LDA run on Sn5Ge3O8 in P4mm, P4mm order with 17% unlike pairs (remark: doubtful: it includes the strain energy of another functional's geometry) finished: E − E(P4mm order, 50% unlike pairs) = 2.810 meV per atom